{"formula": "wurtzite GaN", "sg": "P63mc", "case": "Li on Ga's site next to interstitial Li, charge 0, spin 1/2, about Cs symmetry, nucleus: Ga with 4 N at 1.94 to 1.95 Å, 4.37 Å from the atom with the most spin, mean of 2 alike", "xc": "DD-PBE0 on HSE06 geometries", "⁶⁹Ga quadrupole coupling constant [MHz]": 3.97, "Voronoi spin population of the atom [electrons]": 0.001}
{"formula": "β-Ga2O3", "case": "lithium–tin defect pair (Li_Ga–Sn_Ga), charge +1, spin 1, on the Ga site with 4 O at a mean 1.84 Å and the Ga site with 6 O at a mean 2.00 Å, about Cs symmetry, nucleus: Ga with 4 O at 1.82 to 1.86 Å, 3.31 Å from the atom with the most spin, mean of 2 alike", "xc": "r²SCAN on HSE06 geometries", "remark": "the sign means little, as η is near 1", "⁶⁹Ga quadrupole coupling constant [MHz]": 17.2}